Formula, Theory, Remark, Result
crystalline MoW/HfO2, r²SCAN with HSE06 band edges, a learned potential made the glass; doubtful, ΦBp 3.948 eV
Ga/Al2O3, r²SCAN with HSE06 band edges, a learned potential made the glass; doubtful, ΦBp 4.385 eV
W3Mo/ZrO2, r²SCAN with HSE06 band edges, a learned potential made the glass; doubtful, ΦBp 3.869 eV
RhW/HfO2, r²SCAN with HSE06 band edges, a learned potential made the glass; doubtful, ΦBp 3.654 eV
BaPt on amorphous HfO2, r²SCAN with HSE06 band edges, a learned potential made the glass; doubtful, ΦBp 4.613 eV
"largely disordered PbTa/ZrO2, with 7 O/nm² at the interface", r²SCAN with HSE06 band edges, a learned potential made the glass; doubtful, ΦBp 3.57 eV
Tm0.6Ta0.4O1.9 on a GaN substrate, r²SCAN with hybrid band edges, a learned potential made the glass; 4f levels left out, VBO (GaN − Tm0.6Ta0.4O1.9) 0.922 eV
amorphous Al0.5Y0.5O1.29N0.14 on GaN, r²SCAN with hybrid band edges, a learned potential made the glass, VBO (GaN − Al0.5Y0.5O1.29N0.14) 0.594 eV
"crystalline CuRh/HfO2, with 7 O/nm² at the interface", r²SCAN with HSE06 band edges, a learned potential made the glass; doubtful, ΦBp 1.941 eV
Ba3Al/Al2O3, r²SCAN with HSE06 band edges, a learned potential made the glass; doubtful, ΦBp 5.11 eV
crystalline Hf3Ti/ZrO2, r²SCAN with HSE06 band edges, a learned potential made the glass; doubtful, ΦBp 4.298 eV
"crystalline Ta/HfO2, with 4.5 O/nm² at the interface", r²SCAN with HSE06 band edges, a learned potential made the glass; doubtful, ΦBp 4.289 eV
"crystalline Nb3Zr/Al2O3, with 7 O/nm² at the interface", r²SCAN with HSE06 band edges, a learned potential made the glass; doubtful, ΦBp 4.428 eV
"crystalline Zr3WC4/HfO2, with 2 O/nm² at the interface", r²SCAN with HSE06 band edges, a learned potential made the glass; doubtful, ΦBp 3.067 eV
amorphous Al0.7Mg0.3O0.98N0.25 on GaN, r²SCAN with hybrid band edges, a learned potential made the glass, VBO (GaN − Al0.7Mg0.3O0.98N0.25) 0.807 eV
crystalline Ti on amorphous HfSiO4 with 7 O/nm² between them, r²SCAN with HSE06 band edges, a learned potential made the glass; doubtful, ΦBp 4.58 eV